Cr3Ir7 (C2/m) by r²SCAN => ρ 18.07 g/cm^3, signed distance to the hull of all other phases (positive above) 9 meV per atom, cohesive energy E<sub>c</sub> 6.27 eV/atom, DOS at the Fermi level 0.64 per eV per atom
MgSc<sub>5</sub>N<sub>6</sub> (No. 12) by r²SCAN => ρ 4.09 g/cm^3, signed distance to the hull of all other phases (positive above) 83 meV per atom, cohesive energy E<sub>c</sub> 6.08 eV/atom, DOS at the Fermi level 0.26 per eV per atom
rock-salt LaTe by LDA => ρ 6.93 g/cm^3, signed distance to the hull of all other phases (positive above) -102 meV per atom, DOS at the Fermi level 0.71 per eV per atom; vs lab value: density 6.68 g/cm³ (cubic, theoretical density)
NaMnF<sub>4</sub> (No. 14) by r²SCAN => ρ 3.35 g/cm^3, signed distance to the hull of all other phases (positive above) -25 meV per atom, cohesive energy E<sub>c</sub> 4.25 eV/atom